Q: What does HSE06 give for monoclinic Hf₅Se (space group C2/m) (on the lattice of Hf5Te)?
A: The DOS within ~0.2 eV of E_F is 0.545 states/eV per atom.

Task: estimate the r²SCAN result for monoclinic MgPbSn₂Te₄ (space group P2/m).
Answer: average volume per atom 32 Å^3/atom